{"formula": "Pt4Pd6LiCu", "sg": "I4/mmm", "xc": "vdW-DF2", "volume [Å³/atom]": 16.5}